Calculated properties

BaMg3S4 (#221) was studied in DFT-PBEsol (remark: doubtful: the cell and its end members may not have kept one structure), where its energy relative to the composition-weighted average of MgS and BaS in their Fm-3m forms equals 334.2 meV atom⁻¹.